Formula & Symmetry & Functional & Energy separation ΔE to the next valence band [eV] \\
\hline
Ca2ScAlSe5 & Cmc21 & r2SCAN & 0.01 \\
C$_{8}$H$_{12}$N$_{6}$O$_{3}$ & P-1 & r2SCAN+rVV10 & 0.02 \\